Calculated properties

TiP2S6 (Fdd2)
functional: r2SCAN+rVV10 and r2SCAN
maximum longitudinal piezoelectric modulus e: 0.23 C/m2
absolute hydrostatic piezoelectric constant d$_{h}$: 7.9 pC/N
square of the maximum thickness-mode electromechanical coupling factor: 0.7 %
maximum e$_{31}$,f: 0.13 C/m2
maximum energy harvesting figure of merit: 0.29 GPa

hexagonal Ca$_{3}$C$_{3}$Se (P$\bar{6}$m2, hexagonal), hole transport
functional: HSE06 with spin–orbit coupling
Seebeck coefficient S at T = 300 K and doping concentration 1e+18 cm⁻³: 477 uV/K
Seebeck coefficient S at T = 300 K and doping concentration 1e+19 cm⁻³: 286 uV/K
Seebeck coefficient S at T = 300 K and doping concentration 1e+20 cm⁻³: 134 uV/K
Seebeck coefficient S at T = 300 K and doping concentration 1e+21 cm⁻³: 38 uV/K

triclinic ZnNi$_{9}$O$_{10}$ (P$\bar{1}$, triclinic), at 300 K
functional: r2SCAN+U
median mean free path of heat carriers: 88 nm
median group speed of heat-conducting phonon modes: 3.6 km s⁻¹
thermal-conductivity-weighted median phonon lifetime: 22 ps

orthorhombic BaCaMgP$_{2}$ (Cmc2$_{1}$, orthorhombic), at 600 K
functional: r2SCAN+rVV10
cubic anharmonicity of the forces at classical thermal amplitudes as a percentage of the harmonic term: 24
four-phonon percentage of the total scattering rate of heat-carrying phonons: 11
coherences' conductivity κ$_{C}$ as a percentage of total lattice thermal conductivity: 12